Compound; Case; Method; Remark; Reaction energy of the ligand uptake step [eV]
amorphous Al2O3 (7.2 F nm⁻²); reaction Al* + F* + H2(g) → AlH* + HF(g) at a top Al atom (originally bonded to 2 O and 2 F), 1.11 nm² cell; r2SCAN+rVV10; "not checked against measurements; one patch of a glass that a learned potential made; the surface is metastable, as it has a lower form"; 1.81